{"formula": "α-cristobalite SiO2(101) surface with 4.9 single silanols/nm²", "case": "etch step (*O)3SiCl + HF(g) + H2O(g) → (*O)3SiF + HCl(g) + H2O(g) (HF replacing Cl, with H2O as the proton's relay), 1.63 nm² slab model", "xc": "transition-state theory on HSE06-D3(BJ)//r2SCAN+rVV10 with a ωB97M-V cluster correction", "remark": "r2SCAN+rVV10 missed its lab check on barriers", "log10 of the rate constant of crossing the barrier in s⁻¹ (from the adsorbed state, 25 °C)": -7.4, "log10 of the rate constant of crossing the barrier in s⁻¹ (from the adsorbed state, 250 °C)": 1.0, "log10 of the rate constant of crossing the barrier in s⁻¹ (from the adsorbed state, 600 °C)": 5.4}
{"formula": "bond cleavage in SiH4* to yield SiH3* and H* on Mo(110) with an acetylacetonate adlayer of 2.3 ligands nm⁻²", "case": "1.75 nm² cell, acac: acetylacetonate", "xc": "optB88-vdW//rev-vdW-DF2", "remark": "not checked against measurements; an adsorbed state may be short-lived; it may split as it lands; the layer has a lower arrangement that the search missed", "reaction energy (each species adsorbed separately) [eV]": -0.21}
{"formula": "θ-TaN(0001), with a full layer of NH in the places of the next N", "case": "C atom (in C3H9Si; bonded to 3 H and Si; one of 3 alike) of the adsorbed product of the step N-H* + SiMe3(NMe2) → N-SiMe3* + HNMe2, surface coverage 1.12 nm⁻²", "xc": "r2SCAN on r2SCAN+rVV10 geometries", "remark": "an idealized termination; the program warned about the relaxation's electronic state; the product may have lower forms", "Bader charge of C (ground state) [e]": -0.69}
{"formula": "the gas-phase dissociative electron attachment e⁻ + MnCp(CO)(N2) → Mn(CO)(N2) + Cp⁻", "xc": "PBE0-D3(BJ)//ωB97X-D3(BJ)", "remark": "not checked against measurements; a ground state's spin is unsure", "thermochemical threshold energy at 0 K [eV]": 1.48}